A statistically disordered mixed crystal of Mn0.75Ti0.25B (Pnma) was studied in r2SCAN meta-GGA, where its mean nearest-neighbour Mn–B distance equals 2.22 Å and its mean nearest-neighbour Ti–B distance equals 2.27 Å.
A statistically disordered mixed crystal of Sc0.2In1.8Ge2O7 (C2/m) was studied in r2SCAN meta-GGA, where its mean nearest-neighbour Sc–O distance equals 2.12 Å and its mean nearest-neighbour In–O distance equals 2.18 Å.
A statistically disordered mixed crystal of Fe1.75Ga0.25O3 (R-3c) was studied in r2SCAN+U, where its mean nearest-neighbour Fe–O distance equals 2.03 Å and its mean nearest-neighbour Ga–O distance equals 2.01 Å.
A statistically disordered mixed crystal of Pb0.938Ni0.062S (Fm-3m) was studied in r2SCAN+rVV10, where its mean nearest-neighbour Pb–S distance equals 2.98 Å and its mean nearest-neighbour Ni–S distance equals 2.75 Å.
Within r2SCAN+rVV10, a statistically disordered mixed crystal of Pb0.233In0.767Te (Fm-3m) is found to have a mean nearest-neighbour Pb–Te distance of 3.19 Å and a mean nearest-neighbour In–Te distance of 3.12 Å.
Within r2SCAN+rVV10, a statistically disordered mixed crystal of Mo0.65Mn0.35Te2 (P6_3/mmc) is found to have a mean nearest-neighbour Mo–Te distance of 2.73 Å and a mean nearest-neighbour Mn–Te distance of 2.70 Å.
Within r2SCAN meta-GGA, a random alloy of Nb0.5V0.5Si2 (P6222) is found to have a mean nearest-neighbour Nb–Si distance of 2.67 Å and a mean nearest-neighbour V–Si distance of 2.62 Å.
A statistically disordered mixed crystal of In0.667Sc5.333WO12 (R-3) was studied in r2SCAN meta-GGA, where its mean nearest-neighbour In–O distance equals 2.18 Å and its mean nearest-neighbour Sc–O distance equals 2.13 Å.
A statistically disordered mixed crystal of Co2Mn0.5Nb0.5Ga (Fm-3m) was studied in r2SCAN meta-GGA, where its mean nearest-neighbour Co–Mn distance equals 2.51 Å and its mean nearest-neighbour Co–Nb distance equals 2.52 Å.
Within r2SCAN+U, a statistically disordered mixed crystal of GdV0.375Ga0.625O3 (Pnma) is found to have a mean nearest-neighbour V–O distance of 2.01 Å and a mean nearest-neighbour Ga–O distance of 1.99 Å.
A random alloy of YV0.5Mn0.5O3 (Pnma) was studied in r2SCAN+U, where its mean nearest-neighbour V–O distance equals 2.01 Å and its mean nearest-neighbour Mn–O distance equals 2.04 Å.
A statistically disordered mixed crystal of Ta0.75Ho0.25B2 (P6/mmm) was studied in r2SCAN meta-GGA, where its mean nearest-neighbour Ta–B distance equals 2.48 Å and its mean nearest-neighbour Ho–B distance equals 2.52 Å.
Within r2SCAN meta-GGA, a statistically disordered mixed crystal of PbZr0.25Hf0.75O3 (Pbam) is found to have a mean nearest-neighbour Zr–O distance of 2.11 Å and a mean nearest-neighbour Hf–O distance of 2.10 Å.
Within r2SCAN+rVV10, a statistically disordered mixed crystal of Cu2CdSnTeS3 (I-42m) is found to have a mean nearest-neighbour Cu–Te distance of 2.57 Å, a mean nearest-neighbour Cu–S distance of 2.31 Å, a mean nearest-neighbour Cd–Te distance of 2.78 Å, a mean nearest-neighbour Cd–S distance of 2.55 Å, a mean nearest-neighbour Sn–Te distance of 2.73 Å and a mean nearest-neighbour Sn–S distance of 2.46 Å.
Within r2SCAN meta-GGA, a statistically disordered mixed crystal of B0.733Ni0.267As (F-43m) is found to have a mean nearest-neighbour B–As distance of 2.08 Å and a mean nearest-neighbour Ni–As distance of 2.26 Å.
A random alloy of Cd0.938Sr0.062S (P63mc) was studied in r2SCAN+rVV10, where its mean nearest-neighbour Cd–S distance equals 2.54 Å and its mean nearest-neighbour Sr–S distance equals 2.84 Å.
Within r2SCAN meta-GGA, a statistically disordered mixed crystal of Zr0.486Ce0.514O2 (Fm-3m) is found to have a mean nearest-neighbour Zr–O distance of 2.26 Å and a mean nearest-neighbour Ce–O distance of 2.34 Å.
Within r2SCAN meta-GGA, a random alloy of Al3.5Ru0.5C3 (R-3m) is found to have a mean nearest-neighbour Al–C distance of 2.06 Å and a mean nearest-neighbour Ru–C distance of 2.14 Å.
A statistically disordered mixed crystal of Mo0.5Ir0.5O2 (P4_2/mnm) was studied in r2SCAN+U, where its mean nearest-neighbour Mo–O distance equals 2.02 Å and its mean nearest-neighbour Ir–O distance equals 2.00 Å.
Within r2SCAN+rVV10, a statistically disordered mixed crystal of WS0.75Se1.25 (P6_3/mmc) is found to have a mean nearest-neighbour W–S distance of 2.41 Å and a mean nearest-neighbour W–Se distance of 2.53 Å.
A statistically disordered mixed crystal of MgSe0.489S0.511 (F-43m) was studied in r2SCAN+rVV10, where its mean nearest-neighbour Mg–Se distance equals 2.55 Å and its mean nearest-neighbour Mg–S distance equals 2.46 Å.
Within r2SCAN+rVV10, a statistically disordered mixed crystal of Mo0.933Si0.067Te2 (P6_3/mmc) is found to have a mean nearest-neighbour Mo–Te distance of 2.73 Å and a mean nearest-neighbour Si–Te distance of 2.73 Å.
A statistically disordered mixed crystal of Zn0.75Cd0.25Te (P6_3mc) was studied in r2SCAN+rVV10, where its mean nearest-neighbour Zn–Te distance equals 2.64 Å and its mean nearest-neighbour Cd–Te distance equals 2.80 Å.
Within r2SCAN meta-GGA, a statistically disordered mixed crystal of Nb0.25V0.75Al3 (I4/mmm) is found to have a mean nearest-neighbour Nb–Al distance of 2.79 Å and a mean nearest-neighbour V–Al distance of 2.75 Å.
Within r2SCAN+rVV10, a statistically disordered mixed crystal of Bi2Te2Se0.467S0.533 (R-3m) is found to have a mean nearest-neighbour Bi–Se distance of 3.08 Å and a mean nearest-neighbour Bi–S distance of 3.02 Å.
A random alloy of GdNi0.25Fe0.75O3 (Pnma) was studied in r2SCAN+U, where its mean nearest-neighbour Ni–O distance equals 2.00 Å and its mean nearest-neighbour Fe–O distance equals 2.01 Å.
Within r2SCAN+rVV10, a statistically disordered mixed crystal of Zn0.1Cd0.9Te (P6_3mc) is found to have a mean nearest-neighbour Zn–Te distance of 2.66 Å and a mean nearest-neighbour Cd–Te distance of 2.82 Å.
A statistically disordered mixed crystal of Nb3Te0.5Bi0.5 (Pm-3n) was studied in r2SCAN meta-GGA, where its mean nearest-neighbour Nb–Te distance equals 2.95 Å and its mean nearest-neighbour Nb–Bi distance equals 2.98 Å.
Within r2SCAN meta-GGA, a statistically disordered mixed crystal of Ni1.5Pd1.5B (Pnma) is found to have a mean nearest-neighbour Ni–B distance of 2.04 Å and a mean nearest-neighbour Pd–B distance of 2.17 Å.
Within r2SCAN meta-GGA, a statistically disordered mixed crystal of Mg0.875Cu0.125O (Fm-3m) is found to have a mean nearest-neighbour Mg–O distance of 2.10 Å and a mean nearest-neighbour Cu–O distance of 2.13 Å.
A statistically disordered mixed crystal of GdAl0.875Sc0.125O3 (Pnma) was studied in r2SCAN meta-GGA, where its mean nearest-neighbour Al–O distance equals 1.92 Å and its mean nearest-neighbour Sc–O distance equals 2.04 Å.
Within r2SCAN+rVV10, a statistically disordered mixed crystal of Cd0.875Rh0.125Se (P6_3mc) is found to have a mean nearest-neighbour Cd–Se distance of 2.64 Å and a mean nearest-neighbour Rh–Se distance of 2.47 Å.